{"formula": "GaInSb2", "sg": "R3m", "case": "substitutional cadmium impurity at the indium site (CdIn) (site 2 of 2), 1 of 8 replaced", "xc": "r²SCAN", "ΔE_sub [eV]": 0.53}
{"formula": "Sn2Rh", "sg": "I4/mcm", "case": "substitutional lithium impurity at the tin site (LiSn), 1 of 16 replaced", "xc": "HSE06", "remark": "doubtful: it includes the strain energy of another functional's geometry", "ΔE_sub [eV]": -0.11}
{"formula": "m-NbLaO4", "case": "substitutional lutetium impurity at the niobium site (LuNb), 1 of 4 replaced", "xc": "PET-OMat-S (machine-learned potential)", "remark": "doubtful", "ΔE_sub [eV]": 2.82}
{"formula": "Zn3HgSe2Te2", "sg": "P3m1", "case": "substitutional antimony impurity at the selenium site (SbSe) (next to 4 Zn), 1 of 8 replaced", "xc": "MS-B86bl", "remark": "doubtful: it includes the strain energy of another functional's geometry", "ΔE_sub [eV]": 1.67}
{"formula": "CdHg4Te5", "sg": "Cm", "case": "In substituting for Hg (site 2 of 2), 1 in 12", "xc": "PET-OMat-S (machine-learned potential)", "ΔE_sub [eV]": -0.42}
{"formula": "RuMnNbTi", "sg": "P4mm", "case": "substitutional rhenium impurity at the manganese site (ReMn), 1 of 8 replaced", "xc": "BEEF-vdW", "remark": "doubtful: it includes the strain energy of another functional's geometry", "ΔE_sub [eV]": -0.15}
{"formula": "Pt2IrZr", "sg": "P4/mmm", "case": "substitutional niobium impurity at the zirconium site (NbZr), 1 of 8 replaced", "xc": "r2SCAN+SOC", "ΔE_sub [eV]": 1.27}
{"formula": "ScCuSnSe2Te", "sg": "Cmcm", "case": "In substituting for Sn, 1 in 6", "xc": "BEEF-vdW", "remark": "doubtful: it includes the strain energy of another functional's geometry", "ΔE_sub [eV]": -0.16}
{"formula": "C15 Co2Ti", "sg": "Fd-3m", "case": "substitutional germanium impurity at the titanium site (GeTi), 1 of 8 replaced", "xc": "WC", "remark": "doubtful: it includes the strain energy of another functional's geometry", "ΔE_sub [eV]": 1.44}
{"formula": "Al5Ga3As7Sb", "sg": "Cm", "case": "substitutional silicon impurity at the gallium site (SiGa) (site 2 of 3), 1 of 6 replaced", "xc": "HSE06", "remark": "doubtful", "ΔE_sub [eV]": 1.84}
{"formula": "CdCN2", "sg": "R-3m", "case": "substitutional zinc impurity at the cadmium site (ZnCd), 1 of 8 replaced", "xc": "r2SCAN+SOC", "remark": "doubtful: it includes the strain energy of another functional's geometry", "ΔE_sub [eV]": -0.09}
{"formula": "ZnSe", "sg": "R3m", "case": "Ag substituting for Zn (site 1 of 3), 1 in 12", "xc": "r²SCAN", "ΔE_sub [eV]": 2.16}